(111) cleavage with Sn replacing Cu atoms at the fracture plane in Cu (space group Fm-3m, #225) (18.09 Sn per nm² or 1 per primitive cell of the plane, neutral cell, cut between atomic planes 2.06 Å apart) was studied in RPBE on rescaled r2SCAN geometries (remark: not checked against measurements), where its change in the rigid work of separation per Sn atom (from the pure crystal's) equals -0.50 eV, its peak traction (in rigid separation, estimated at r2SCAN's peak opening) equals 6.30 GPa and its relative change in the peak traction (from the pure crystal's, estimated at r2SCAN's peak opening) equals -63.6 %.